Relaxed structures from a DFT study of interstitial Ga near the interface of amorphous HfO2 on amorphous InGaZn4O7

They can include metastable forms and reference structures, such as a clean host or a free molecule. Learned potentials proposed many of the starting structures, and made any amorphous part.

A periodic cell (Ga12Hf40In11O157Zn44, charge +2, net moment 1 μB), relaxed in r2SCAN:
264
Lattice="11 0 0 0 11 0 0 0 26.5684" pbc="T T T"
O 4.435 8.603 0.101
O 0.018 7.202 0.491
O 2.978 6.439 0.635
O 9.748 9.997 0.763
In 1.386 2.553 0.864
O 6.777 8.968 0.963
Zn 7.263 7.096 1.065
O 6.154 5.523 1.264
O 1.953 9.892 1.345
Zn 5.826 1.826 1.462
O 1.204 4.538 1.462
Zn 2.985 8.303 1.472
O 5.169 10.976 1.512
O 10.496 1.681 1.599
In 7.883 10.515 1.75
Zn 4.411 5.899 1.993
Zn 0.248 9.782 2.043
Zn 3.319 0.084 2.14
Zn 10.063 7.061 2.059
O 7.638 1.476 2.413
O 2.439 1.812 2.515
O 5.2 3.324 2.484
Zn 5.509 9.114 2.569
Ga 9.178 2.42 2.731
O 8.787 4.183 2.706
Zn 6.801 4.367 2.721
O 8.36 7.147 2.739
O 4.27 7.728 2.876
Zn 1.464 5.158 3.237
O 3.411 5.411 3.63
O 0.064 6.46 3.662
O 10.452 9.331 3.729
O 6.982 9.94 3.66
Zn 0.938 1.886 3.802
In 3.672 3.209 3.806
O 3.959 10.564 3.97
In 8.858 5.706 4.251
Zn 5.731 0.285 4.392
O 10.017 1.896 4.374
O 1.675 3.564 4.472
O 2.176 8.36 4.498
O 6.92 4.905 4.633
Ga 3.588 7.026 4.633
Ga 0.38 7.979 4.689
Zn 8.001 8.869 4.85
Zn 10.162 10.972 4.782
O 5.001 2.069 5.025
O 1.259 0.31 5.118
Ga 2.72 10.026 5.163
Zn 6.354 3.349 5.547
O 8.191 7.218 5.713
O 5.022 7.411 5.713
Zn 0.992 4.754 5.943
O 9.982 4.981 5.892
Zn 9.57 3.064 6.12
O 8.868 10.327 6.061
O 2.36 6.136 6.249
Zn 6.419 6.131 6.195
O 5.997 10.842 6.371
O 0.029 7.957 6.479
Ga 1.182 1.387 6.667
O 7.792 2.389 6.655
Zn 4.673 1.311 6.784
Zn 5.308 8.996 6.784
Ga 7.682 0.497 6.926
O 0.448 3.038 6.911
O 5.284 4.487 6.907
O 3.267 9.491 6.873
O 2.846 1.136 7.4
In 9.427 6.611 7.367
Zn 10.309 9.575 7.421
Zn 3.645 5.301 7.503
Zn 1.971 7.691 7.533
O 10.973 0.41 7.663
O 7.573 5.548 7.965
O 6.334 8.356 8.35
O 5.221 2.018 8.51
In 6.525 3.687 8.47
Ga 2.647 10.475 8.465
O 7.701 0.283 8.73
Zn 0.613 3.906 8.729
O 10.68 5.6 8.727
O 9.402 8.405 8.739
O 1.329 9.169 8.72
O 2.577 4.164 8.886
O 3.438 6.939 8.85
Zn 3.295 2.376 9.211
Ga 0.195 0.958 9.429
Zn 4.627 8.366 9.464
Zn 5.737 0.542 9.624
In 6.722 6.479 9.636
O 4.165 10.258 9.588
O 2.002 0.792 9.809
O 10.641 2.629 9.822
In 7.715 9.363 9.788
O 5.316 4.916 10.038
In 10.945 8.967 10.342
Zn 8.265 1.387 10.407
O 7.351 3.145 10.425
In 3.256 5.537 10.449
O 10.077 10.895 10.369
Ga 10.29 5.94 10.47
O 8.434 6.142 10.877
O 6.042 8.029 10.867
O 4.051 2.112 11.033
O 0.576 7.124 11.044
O 6.91 0.003 11.082
Zn 5.557 3.365 11.373
In 3.31 0.016 11.523
O 8.944 8.879 11.497
Zn 8.419 4.29 11.638
O 10.418 4.579 11.73
Zn 10.77 2.653 11.779
O 1.572 9.809 11.898
O 2.276 4.613 12.085
O 3.712 6.899 12.111
Zn 2.077 7.977 12.162
Zn 9.387 10.655 12.231
O 9.08 1.627 12.28
Zn 2.74 2.695 12.406
Zn 8.29 7.402 12.54
Ga 5.158 7.978 12.577
O 4.692 9.77 12.58
Zn 6.368 10.801 12.924
O 1.014 1.853 12.992
Zn 0.582 5.465 13.063
O 5.143 4.028 13.167
O 6.537 7.04 13.415
O 3.702 0.979 13.455
O 8.19 4.131 13.571
Zn 3.502 5.168 13.588
Zn 1.032 10.909 13.683
O 6.539 1.631 13.767
Ga 8.267 2.296 13.843
O 1.378 7.153 13.764
O 9.544 6.693 13.874
O 10.207 10.012 13.861
Zn 6.484 5.099 13.974
Zn 10.737 8.16 14.287
O 7.152 9.603 14.264
O 2.966 3.251 14.411
O 10.953 4.306 14.644
Zn 4.074 10.298 14.588
Hf 4.811 2.26 14.663
O 4.51 8.241 14.713
O 2.173 9.778 14.875
Hf 1.154 2.735 14.995
O 9.308 1.549 15.165
Hf 9.291 5.284 15.324
Hf 8.73 10.361 15.338
O 3.118 5.803 15.416
Hf 2.567 7.755 15.389
Hf 6.505 7.857 15.497
O 0.964 0.912 15.639
O 7.274 5.914 15.608
O 4.761 0.71 16.012
O 5.143 3.797 16.021
O 0.631 7.997 16.132
O 8.461 8.37 16.086
O 8.224 3.789 16.243
O 7.527 0.492 16.523
O 10.216 10.048 16.616
O 1.871 3.348 16.834
Hf 1.292 10.3 16.85
O 5.374 6.56 17
O 5.871 9.109 16.986
Hf 3.429 4.67 17.072
O 9.822 6.046 17.127
Hf 8.754 2.076 17.194
O 2.885 8.775 17.182
Hf 6.617 4.725 17.356
Hf 10.064 8.063 17.405
Hf 5.847 0.071 17.633
O 1.958 0.684 18.103
O 10.278 3.524 18.071
Hf 4.468 7.935 18.153
O 10.169 1.052 18.299
O 7.266 2.861 18.319
O 2.992 6.218 18.323
Hf 0.942 2.308 18.507
O 4.904 4.258 18.485
O 0.297 9.397 18.625
O 7.697 5.836 18.76
O 8.748 8.661 18.901
O 7.512 0.266 18.983
O 4.739 9.875 18.956
O 5.116 1.484 19.206
Hf 9.585 5.103 19.168
O 2.328 3.766 19.285
O 0.334 6.834 19.36
Hf 9.382 10.599 19.523
O 5.641 7.41 19.794
Hf 4.214 3.213 20.059
Hf 1.886 5.658 20.073
Hf 7.673 7.632 20.231
Hf 7.219 1.96 20.262
Hf 1.064 8.734 20.324
O 8.638 3.632 20.392
O 0.644 1.983 20.527
Hf 4.374 10.949 20.549
O 2.765 7.575 20.636
O 2.415 10.266 20.571
O 10.948 4.646 20.748
O 8.991 1.095 20.838
O 9.026 6.399 20.915
O 10.904 10.334 21.037
O 5.927 3.378 21.111
O 3.673 5.063 21.138
O 3.348 1.64 21.18
O 8.375 9.504 21.289
O 6.187 0.493 21.419
Hf 10.01 2.709 21.547
Hf 4.715 7.358 21.609
Hf 1.603 0.679 21.804
O 4.736 9.41 21.886
O 6.742 7.93 22.123
O 10.989 7.976 22.052
O 1.456 5.917 22.294
Hf 10.283 5.873 22.402
O 5.744 5.85 22.641
O 7.918 2.504 22.714
Hf 6.645 9.985 22.654
Hf 9.887 9.894 22.799
Hf 6.623 4.068 22.919
O 10.88 1.185 22.954
O 1.931 3.343 23
O 1.642 9.727 23.05
Hf 3.173 4.784 23.107
O 10.364 3.879 23.223
O 3.612 7.203 23.343
O 8.337 5.489 23.4
Hf 1.603 7.7 23.395
O 8.288 10.89 23.546
O 4.737 3.475 23.652
O 8.881 8.261 23.737
O 2.359 1.009 23.79
Hf 7.129 7.063 24.064
O 5.758 0.577 24.239
Hf 0.71 2.543 24.369
O 0.014 6.727 24.461
O 6.124 8.883 24.489
Hf 7.623 1.49 24.608
Hf 4.063 1.894 24.842
O 10.729 9.792 24.779
Zn 9.194 4.159 24.873
O 2.523 5.626 24.859
O 7.305 3.594 24.966
Hf 1.873 10.403 25.028
O 5.64 6.108 25.229
O 2.161 8.373 25.247
O 9.511 1.867 25.29
Hf 3.945 7.137 25.469
Hf 9.881 8.102 25.525
O 3.697 0.016 25.74
O 2.458 2.9 25.663
O 0.014 4.068 25.71
O 8.225 7.042 25.902
O 0.843 0.93 25.989
Hf 5.607 10.17 26.065
Zn 5.973 4.378 26.234
O 7.377 0.34 26.33
O 5.246 2.543 26.301
Hf 1.142 5.645 26.341
Ga 10.083 0.678 26.549

A periodic cell (Ga12Hf40In11O157Zn44, net moment 1 μB), relaxed in r2SCAN:
264
Lattice="11 0 0 0 11 0 0 0 26.5684" pbc="T T T"
O 4.544 8.659 0.062
O 9.89 9.851 0.398
O 2.982 6.488 0.638
O 10.927 7.195 0.576
In 1.162 2.58 0.863
O 6.886 9.175 0.995
Zn 7.261 7.238 1.114
O 1.98 9.963 1.165
O 6.184 5.626 1.257
O 5.115 0.106 1.439
O 10.245 1.758 1.442
Zn 2.994 8.364 1.383
Zn 5.739 1.978 1.506
O 1.228 4.572 1.47
Zn 0.227 9.933 1.848
Zn 4.349 5.759 1.951
Zn 3.253 0.185 2.061
In 8.057 10.574 2.072
Zn 10.107 7.473 2.283
O 4.978 3.564 2.415
Zn 5.401 9.276 2.435
O 2.272 1.827 2.494
O 7.356 1.645 2.57
O 8.728 4.225 2.635
Ga 9.024 2.435 2.717
Zn 6.737 4.412 2.707
O 4.316 7.744 2.731
O 8.297 7.261 2.862
Zn 1.408 5.162 3.264
O 10.708 9.106 3.53
O 3.343 5.484 3.682
O 0.007 6.394 3.746
O 6.724 9.865 3.748
In 3.547 3.229 3.811
Zn 0.84 1.815 3.868
O 3.896 10.565 3.858
In 8.89 5.627 4.228
Zn 9.601 10.806 4.213
O 9.926 1.916 4.312
Zn 5.633 0.318 4.41
Ga 3.771 7.145 4.446
O 1.583 3.549 4.481
Zn 7.643 8.437 4.496
O 6.902 4.873 4.617
O 2.282 8.301 4.588
Ga 0.493 7.9 4.741
O 4.893 2.096 5.005
O 1.307 0.297 5.106
Ga 2.727 10.047 5.144
Zn 6.29 3.334 5.527
O 5.138 7.455 5.612
O 8.171 7.13 5.709
O 9.914 4.9 5.927
Zn 0.902 4.65 6.002
O 8.889 10.454 5.973
Zn 9.515 2.969 6.065
Zn 6.422 6.081 6.223
O 5.953 10.899 6.382
O 2.164 5.992 6.493
O 10.997 7.952 6.489
Ga 1.134 1.274 6.669
O 7.716 2.401 6.671
Zn 4.609 1.321 6.797
Zn 5.327 9.023 6.769
O 3.355 9.6 6.844
Ga 7.663 0.493 6.882
O 0.349 2.902 6.935
O 5.278 4.482 6.925
Zn 10.126 9.586 7.237
In 9.423 6.57 7.356
O 2.805 1.173 7.46
Zn 3.6 5.204 7.52
Zn 1.85 7.505 7.68
O 0.113 0.206 7.756
O 7.582 5.511 7.987
O 6.329 8.328 8.33
O 5.216 2.005 8.524
In 6.563 3.63 8.456
Ga 2.665 10.434 8.458
O 7.72 0.248 8.698
Zn 0.595 3.85 8.718
O 10.689 5.576 8.741
O 9.402 8.405 8.694
O 1.513 9.013 8.847
O 3.505 6.849 8.886
O 2.55 4.095 8.953
Zn 3.29 2.32 9.24
Zn 4.616 8.337 9.435
Ga 0.237 0.897 9.464
Zn 5.769 0.505 9.586
In 6.704 6.43 9.64
O 4.204 10.236 9.59
O 10.635 2.561 9.826
In 7.707 9.324 9.766
O 2.03 0.722 9.864
O 5.342 4.849 10.078
In 10.935 8.918 10.261
Zn 8.309 1.338 10.392
O 7.382 3.088 10.431
O 10.096 10.852 10.399
In 3.291 5.473 10.476
Ga 10.286 5.897 10.484
O 8.429 6.097 10.889
O 6.04 7.995 10.855
O 4.066 2.074 11.067
O 0.537 7.106 11.083
O 6.935 10.974 11.07
Zn 5.587 3.303 11.383
O 8.935 8.834 11.479
In 3.344 10.968 11.529
Zn 8.421 4.244 11.643
O 10.425 4.535 11.741
Zn 10.772 2.608 11.782
O 1.603 9.786 11.948
O 2.281 4.585 12.117
O 3.719 6.86 12.151
Zn 2.069 7.941 12.161
Zn 9.395 10.592 12.235
O 9.096 1.578 12.304
Zn 2.753 2.663 12.41
Zn 8.3 7.366 12.536
Ga 5.175 7.943 12.556
O 4.726 9.733 12.601
Zn 6.4 10.773 12.914
O 1.03 1.825 12.992
Zn 0.6 5.437 13.065
O 5.166 3.993 13.185
O 6.544 7.027 13.429
O 3.732 0.937 13.487
O 8.204 4.104 13.586
Zn 3.524 5.143 13.599
Zn 1.06 10.859 13.67
O 6.56 1.599 13.784
O 1.394 7.125 13.789
Ga 8.287 2.266 13.854
O 9.547 6.674 13.887
O 10.215 9.98 13.878
Zn 6.499 5.083 13.981
Zn 10.754 8.131 14.298
O 7.165 9.594 14.287
O 2.981 3.216 14.419
Zn 4.098 10.266 14.604
Hf 4.829 2.234 14.672
O 10.963 4.284 14.653
O 4.522 8.227 14.765
O 2.196 9.746 14.899
Hf 1.159 2.7 14.981
O 9.326 1.543 15.194
Hf 9.302 5.262 15.331
O 3.144 5.773 15.428
Hf 2.586 7.725 15.418
Hf 8.747 10.347 15.354
Hf 6.515 7.849 15.52
O 0.977 0.877 15.621
O 7.284 5.901 15.617
O 4.782 0.705 16.046
O 5.157 3.776 16.044
O 8.476 8.36 16.107
O 0.648 7.984 16.154
O 8.231 3.778 16.264
O 7.546 0.483 16.543
O 10.232 10.033 16.632
O 1.874 3.315 16.818
Hf 1.311 10.285 16.848
O 5.411 6.57 17.032
O 5.89 9.11 17.012
Hf 3.436 4.624 17.079
O 9.838 6.036 17.127
Hf 8.758 2.073 17.226
O 2.899 8.771 17.21
Hf 6.631 4.729 17.377
Hf 10.085 8.053 17.429
Hf 5.869 0.072 17.656
O 1.983 0.679 18.082
O 10.303 3.524 18.076
Hf 4.479 7.934 18.186
O 10.197 1.052 18.3
O 2.993 6.204 18.282
O 7.284 2.883 18.354
Hf 0.967 2.298 18.5
O 4.921 4.268 18.5
O 0.313 9.407 18.64
O 7.729 5.845 18.778
O 8.76 8.669 18.909
O 7.548 0.31 19.004
O 4.779 9.876 18.987
O 5.129 1.493 19.225
O 2.362 3.777 19.239
Hf 9.626 5.113 19.174
O 0.345 6.852 19.334
Hf 9.409 10.609 19.532
O 5.664 7.405 19.813
Hf 1.915 5.676 20.044
Hf 4.227 3.229 20.081
Hf 7.692 7.623 20.239
Hf 7.26 1.995 20.32
Hf 1.117 8.759 20.322
O 8.704 3.644 20.385
O 0.717 1.99 20.52
O 2.839 7.594 20.526
O 2.451 10.297 20.54
Hf 4.41 10.974 20.567
O 0.016 4.668 20.736
O 9.044 1.116 20.852
O 9.068 6.41 20.929
O 10.953 10.354 21.037
O 5.943 3.434 21.104
O 3.642 5.053 21.137
O 3.388 1.657 21.23
O 8.379 9.512 21.267
O 6.216 0.526 21.457
Hf 10.1 2.735 21.526
Hf 4.712 7.406 21.627
Hf 1.658 0.672 21.854
O 4.781 9.443 21.899
O 0.013 8.042 22.049
O 6.762 7.938 22.127
O 1.47 6.019 22.3
Hf 10.322 5.901 22.431
O 5.702 5.885 22.62
O 7.872 2.551 22.65
Hf 6.696 9.982 22.659
Hf 9.891 9.901 22.765
O 10.907 1.2 22.917
Hf 6.586 4.135 22.934
O 1.898 3.397 23.032
O 1.913 9.77 23.041
Hf 3.13 4.833 23.123
O 10.359 3.927 23.195
O 8.326 5.536 23.412
O 3.586 7.264 23.356
Hf 1.56 7.808 23.473
O 8.325 10.937 23.522
O 4.709 3.514 23.662
O 2.331 1.075 23.844
O 8.861 8.323 23.76
Hf 7.167 7.119 24.1
O 5.828 0.66 24.353
Hf 0.681 2.522 24.404
Hf 7.666 1.582 24.521
O 0.004 6.731 24.498
O 6.193 8.972 24.492
O 10.933 9.596 24.522
Hf 4.045 1.963 24.91
O 7.295 3.648 24.943
Zn 9.213 4.2 24.871
O 2.53 5.64 24.898
O 9.574 2.013 25.114
Hf 1.913 10.45 25.106
O 5.646 6.15 25.202
O 2.187 8.394 25.328
Hf 3.952 7.172 25.47
Hf 9.882 8.184 25.601
O 3.757 0.054 25.719
O 2.401 2.847 25.741
O 0.023 4.106 25.732
O 0.679 0.884 25.948
O 8.197 7.122 25.933
Hf 5.727 10.259 26.108
Zn 6.018 4.466 26.241
O 7.711 0.502 26.347
O 5.222 2.67 26.337
Hf 1.108 5.71 26.378
Ga 9.77 0.706 26.461

A periodic cell (Ga12Hf40In11O157Zn44, charge +3), relaxed in HSE06:
264
Lattice="11 0 0 0 11 0 0 0 26.5684" pbc="T T T"
O 4.415 8.619 0.016
O 10.947 7.101 0.48
O 2.938 6.456 0.662
In 1.375 2.409 0.927
O 9.75 9.937 0.934
O 6.764 8.949 0.984
Zn 7.331 7.084 1.1
O 6.189 5.524 1.304
O 5.333 0.036 1.44
O 2.001 9.981 1.357
Zn 5.883 1.908 1.479
O 1.228 4.421 1.461
Zn 2.967 8.346 1.451
In 7.882 10.509 1.754
Zn 4.442 5.963 1.986
Zn 3.455 0.122 2.076
Zn 0.288 10.394 2.062
O 10.86 1.5 2.165
Zn 10.186 7.571 2.156
O 7.797 1.491 2.289
O 2.643 1.851 2.499
Zn 5.551 9.113 2.629
O 5.394 3.298 2.664
Zn 6.946 4.403 2.735
O 8.446 7.203 2.736
O 8.92 4.127 2.771
Ga 9.289 2.361 2.877
O 4.267 7.762 2.856
Zn 1.475 5.178 3.189
O 3.44 5.431 3.613
O 0.143 6.561 3.634
O 10.589 9.405 3.709
O 7.015 9.982 3.681
Zn 0.995 1.906 3.801
In 3.72 3.24 3.776
O 4.047 10.546 3.923
In 8.989 5.758 4.194
Zn 5.754 0.321 4.442
O 1.719 3.583 4.444
O 9.949 1.898 4.602
Ga 3.631 7.034 4.638
O 2.262 8.392 4.556
O 7.067 4.923 4.661
Ga 0.468 8.045 4.697
Zn 10.212 10.982 4.846
Zn 8.018 8.909 4.894
O 1.349 0.361 5.122
O 4.993 2.1 5.074
Ga 2.802 10.073 5.145
Zn 6.361 3.394 5.523
O 8.266 7.243 5.7
O 5.088 7.437 5.682
Zn 1.05 4.758 5.932
O 10.048 5.029 5.875
O 8.881 10.351 6.097
Zn 9.579 3.128 6.166
Zn 6.498 6.153 6.162
O 2.419 6.143 6.251
O 6.039 10.875 6.392
O 0.075 7.989 6.473
Ga 1.217 1.424 6.676
O 7.779 2.442 6.739
Zn 4.7 1.339 6.824
Zn 5.335 9.008 6.803
O 0.502 3.073 6.93
O 5.338 4.523 6.911
O 3.337 9.568 6.865
Ga 7.71 0.541 6.959
O 2.867 1.173 7.43
In 9.469 6.625 7.351
Zn 10.337 9.586 7.435
Zn 3.697 5.322 7.53
Zn 2 7.692 7.541
O 0.021 0.423 7.655
O 7.615 5.568 7.976
O 6.355 8.37 8.367
O 5.257 2.046 8.538
In 6.569 3.699 8.454
Ga 2.676 10.497 8.468
Zn 0.648 3.927 8.75
O 10.688 5.61 8.725
O 9.425 8.408 8.731
O 1.367 9.183 8.708
O 7.729 0.284 8.75
O 2.616 4.184 8.911
O 3.467 6.948 8.86
Zn 3.317 2.386 9.232
Ga 0.226 0.957 9.427
Zn 4.651 8.374 9.497
Zn 5.739 0.552 9.647
In 6.751 6.483 9.632
O 4.179 10.265 9.599
O 2.024 0.788 9.818
O 10.691 2.626 9.821
In 7.739 9.368 9.785
O 5.346 4.932 10.028
In 10.969 8.975 10.322
Zn 8.256 1.391 10.421
O 7.363 3.158 10.409
O 10.116 10.886 10.358
In 3.297 5.544 10.462
Ga 10.294 5.955 10.464
O 8.445 6.141 10.87
O 6.077 8.014 10.867
O 4.069 2.095 11.045
O 0.571 7.146 11.019
O 6.924 10.991 11.083
Zn 5.563 3.37 11.361
In 3.311 0.003 11.534
O 8.955 8.876 11.472
Zn 8.442 4.293 11.63
O 10.437 4.584 11.708
Zn 10.778 2.65 11.78
O 1.58 9.813 11.897
O 2.31 4.615 12.086
O 3.715 6.934 12.057
Zn 2.066 7.972 12.156
Zn 9.409 10.644 12.216
O 9.086 1.623 12.269
Zn 2.752 2.688 12.413
Zn 8.292 7.408 12.534
Ga 5.163 7.971 12.568
O 4.692 9.755 12.571
Zn 6.356 10.79 12.921
O 1.022 1.849 12.993
Zn 0.577 5.446 13.072
O 5.144 4.016 13.166
O 6.533 7.037 13.412
O 3.709 0.955 13.457
O 8.188 4.112 13.557
Zn 3.495 5.116 13.625
O 1.376 7.136 13.75
Zn 1.021 10.895 13.692
O 6.535 1.618 13.763
Ga 8.257 2.28 13.826
O 9.536 6.672 13.868
O 10.191 9.998 13.857
Zn 6.49 5.093 13.956
Zn 10.727 8.141 14.284
O 7.136 9.594 14.27
O 2.967 3.218 14.42
O 10.939 4.279 14.642
Zn 4.062 10.275 14.599
Hf 4.81 2.231 14.67
O 4.496 8.218 14.71
O 2.161 9.76 14.884
Hf 1.148 2.713 14.998
O 9.262 1.521 15.159
Hf 9.272 5.264 15.317
Hf 8.711 10.342 15.343
O 3.09 5.778 15.434
Hf 2.552 7.73 15.38
Hf 6.491 7.84 15.495
O 0.939 0.896 15.646
O 7.257 5.894 15.602
O 4.769 0.689 16.015
O 5.122 3.776 16.027
O 0.616 7.969 16.117
O 8.448 8.346 16.072
O 8.198 3.774 16.24
O 7.532 0.448 16.571
O 10.205 10.014 16.603
O 1.859 3.308 16.835
Hf 1.27 10.265 16.841
O 5.361 6.528 16.998
O 5.855 9.078 17.001
Hf 3.404 4.638 17.092
O 9.801 6.016 17.123
Hf 8.741 2.065 17.183
O 2.863 8.732 17.177
Hf 6.583 4.688 17.338
Hf 10.046 8.035 17.388
Hf 5.83 0.038 17.656
O 10.268 3.483 18.043
O 1.932 0.632 18.116
Hf 4.454 7.91 18.14
O 10.131 1.019 18.299
O 7.239 2.812 18.307
O 2.979 6.188 18.344
Hf 0.921 2.259 18.502
O 4.88 4.216 18.488
O 0.282 9.354 18.602
O 7.675 5.811 18.756
O 8.726 8.614 18.882
O 7.451 0.204 19.033
O 4.691 9.848 18.966
O 5.089 1.444 19.236
Hf 9.569 5.052 19.153
O 2.31 3.733 19.262
O 0.328 6.799 19.353
Hf 9.343 10.565 19.514
O 5.584 7.353 19.792
Hf 4.176 3.171 20.061
Hf 1.863 5.623 20.067
Hf 7.64 7.53 20.157
Hf 7.19 1.928 20.27
Hf 1.035 8.696 20.301
O 8.633 3.581 20.354
O 0.635 1.941 20.526
Hf 4.348 10.912 20.579
O 10.932 4.605 20.725
O 2.716 7.523 20.683
O 2.4 10.2 20.723
O 8.964 1.065 20.827
O 9.005 6.337 20.885
O 10.874 10.297 21
O 5.89 3.363 21.103
O 3.319 1.603 21.198
O 3.605 4.979 21.178
O 8.379 9.437 21.266
O 6.149 0.462 21.467
Hf 10.003 2.672 21.522
Hf 4.671 7.309 21.616
Hf 1.568 0.672 21.86
O 4.76 9.347 21.874
O 10.976 7.919 21.996
O 6.74 7.831 22.063
O 1.406 5.86 22.311
Hf 10.24 5.825 22.383
Hf 6.713 9.871 22.551
O 7.839 2.486 22.657
O 5.675 5.832 22.692
Hf 9.912 9.816 22.765
O 10.825 1.152 22.947
Hf 6.512 4.041 22.921
O 1.804 3.223 23.021
Hf 3.014 4.674 23.119
O 10.283 3.849 23.201
O 1.306 9.723 23.186
O 8.26 5.445 23.387
O 3.564 7.237 23.369
Hf 1.563 7.675 23.382
O 8.284 10.85 23.459
O 4.637 3.434 23.669
O 8.885 8.173 23.686
O 2.327 0.918 23.86
Hf 7.08 7.029 24.038
Hf 0.559 2.48 24.449
O 10.981 6.684 24.402
O 6.2 8.916 24.426
O 5.743 0.677 24.458
Hf 7.634 1.49 24.466
Hf 4.019 1.889 24.943
O 7.221 3.539 24.946
Zn 9.102 4.187 24.85
O 2.47 5.579 24.879
O 10.468 9.83 24.929
O 9.503 1.844 25.21
Hf 1.835 10.406 25.162
O 5.593 6.135 25.256
O 2.06 8.356 25.254
Hf 3.865 7.103 25.471
Hf 9.841 7.946 25.501
O 2.307 2.826 25.692
O 10.892 4.078 25.707
O 3.67 0.008 25.811
O 8.181 6.968 25.877
Ga 9.759 0.193 26.053
O 0.65 0.843 26.072
Hf 5.654 10.133 26.057
O 7.699 0.161 26.183
Zn 5.939 4.415 26.238
O 5.081 2.669 26.428
Hf 1.092 5.557 26.395
